| Crystal | Space group | Theory | Screening wave vector [Å⁻¹] |
|---|---|---|---|
| tetragonal Hg2RbAsBr2 | P-4m2, tetragonal | a fit to the RPA's screening (on r²SCAN's bands) | 1.10 |
| orthorhombic LaPbO2Cl | Cmcm, orthorhombic | a fit to the RPA's screening (on r²SCAN's bands) | 1.31 |
| monoclinic Al2Se3 | Cc, monoclinic | a fit to the RPA's screening (on r²SCAN's bands) | 1.18 |
| trigonal GaSe | P-3m1, trigonal | a fit to the RPA's screening (on r²SCAN's bands) | 1.20 |
| HfOS | P213 | a fit to the RPA's screening (on r²SCAN's bands) | 1.42 |
| coccinite (HgI2) | - | a fit to the RPA's screening (on r²SCAN's bands) | 1.14 |
| shcherbinaite (V2O5) | - | a fit to the RPA's screening (on r²SCAN's bands) | 1.31 |
| GeNF | Pca21 | a fit to the RPA's screening (on r²SCAN's bands) | 1.37 |
| cubic RbICl2 | Pa-3, cubic | a fit to the RPA's screening (on r²SCAN's bands) | 1.20 |
| tetragonal NaCsTe | P4/nmm, tetragonal | a fit to the RPA's screening (on r²SCAN's bands) | 1.08 |
| GaSiS | R-3m | a fit to the RPA's screening (on r²SCAN's bands) | 1.23 |
| tetragonal InAgSiTe4 | I-4, tetragonal | a fit to the RPA's screening (on r²SCAN's bands) | 1.17 |